First-principles data

At the PBEsol level, hexagonal Zr6GaBi2 (P-62m) shows an enthalpy of formation of -0.5 eV atom⁻¹.
At the HSE06 level, MoNiSi (Pnma) (remark: doubtful: it includes the strain energy of another functional's geometry) shows an enthalpy of formation of -0.5 eV atom⁻¹.
At the TM level, rhombohedral SmTlTe2 (R-3m) (remark: doubtful: it includes the strain energy of another functional's geometry) shows an enthalpy of formation of -1.0 eV atom⁻¹.
According to BEEF-vdW, cubic HoPdBi (F-43m) has an enthalpy of formation of -0.8 eV atom⁻¹.
According to optB88-vdW, Z-phase NbCrN (remark: doubtful: it includes the strain energy of another functional's geometry) has an enthalpy of formation of -1.0 eV atom⁻¹.
At the PET-OMat-S (machine-learned potential) level, monoclinic Pt2AgB (P2_1/m) shows an enthalpy of formation of -0.2 eV atom⁻¹.
According to r2SCAN, monoclinic Nb6AsPS12 (Pm) has an enthalpy of formation of -0.9 eV atom⁻¹.
At the HSE06 level, monoclinic MoSi2O6 (C2/c) shows an enthalpy of formation of -2.4 eV atom⁻¹.
According to HSE06, tetragonal TaRuO4 (I4_1md) (remark: doubtful: it includes the strain energy of another functional's geometry) has an enthalpy of formation of -2.1 eV atom⁻¹.
According to r²SCAN+rVV10, cubic Ni6In2C (Fm-3m) has an enthalpy of formation of -0.1 eV atom⁻¹.
At the rev-vdW-DF2 level, monoclinic RbAg3Te2 (C2/m) (remark: doubtful: it includes the strain energy of another functional's geometry) shows an enthalpy of formation of -0.3 eV atom⁻¹.
According to PBEsol, hexagonal UPdIn (P-62m) has an enthalpy of formation of -0.1 eV atom⁻¹.